Simulation summary

| formula | theory | remark | density of states N(E) averaged over approximately EF ± 0.2 eV [states/eV per atom] |
|---|---|---|---|
| rhombohedral Sb | PBE+D3(BJ) | doubtful | 0.075 |